an NbOI2-type monolayer of NbOCl2, at +4% strain along the metal-oxygen chain axis with the other axis held, in a form with the cell's two metals shifted opposite ways, on the polar form's lattice
functional: r2SCAN+rVV10
remark: not checked against measurements
E_tot − E_tot(polar): 25.86 meV per 8-atom cell